Computed values

Compound  Symmetry  Functional  Remark  Energy of mixing from Hf2TiRu and Hf2TiOs in the P4/mmm structure [meV/atom]
Hf4Ti2OsRu  P4/mmm  LDA  doubtful: it includes the strain energy of another functional's geometry  -1.509
RuOs<sub>3</sub>Ti<sub>4</sub>Hf<sub>8</sub>  I4/mmm  SevenNet-l3i5 (machine-learned potential)  doubtful: the cell and its end members may not have kept one structure  -0.581